- the Σ7 (321)[-111] symmetric tilt grain boundary in bcc W: r2SCAN meta-GGA nearest-neighbour W–W spacing (minimum) 2.55 angstrom